DFT-r2SCAN gives MgYIr4 (F-43m, #216) a density of states within about 0.2 eV of the Fermi level of 0.867 states/eV per atom.
r2SCAN+rVV10 predicts that Mg2In (Pmmn, #59) has a density of states within about 0.2 eV of the Fermi level of 0.335 states/eV per atom.
DFT-PBEsol gives WRh2Al (P4/mmm, #123) a density of states within about 0.2 eV of the Fermi level of 0.306 states/eV per atom, a mean Fermi velocity of 6.065 10⁵ m/s, a shear modulus (Hill average) of 148.9 GPa, a Young's modulus (Hill average) of 375.8 GPa, an elastic constant C11 of 509.2 GPa and an elastic constant C12 of 109.0 GPa.
mBEEF predicts that CsWBr6 (R-3m) (+4.5% biaxial strain in the (0001) plane, other dimensions held) has a density of states within about 0.2 eV of the Fermi level of 1.596 states/eV per atom, an energy relative to the unstrained cell of 8.054 meV/atom and a mean in-plane stress, positive in tension of 0.732 GPa.
DFT-r2SCAN gives TaRh5 (Cmmm, #65) a density of states within about 0.2 eV of the Fermi level of 0.746 states/eV per atom.
DFT (LDA) gives ZrTi2VN4 (R3m, #160) a density of states within about 0.2 eV of the Fermi level of 0.500 states/eV per atom.
HSE12 predicts that trisilver arsenide (Ag3As) (Pmmn, #59) has a density of states within about 0.2 eV of the Fermi level of 0.112 states/eV per atom.
vdW-DF3-opt2 predicts that ZrNi2As2 (P-3m1) has a density of states within about 0.2 eV of the Fermi level of 0.644 states/eV per atom.